Calculated properties

## ZnMgSi2N4 (Pc)
PBEsol results
mean electron effective mass: 0.35 m_e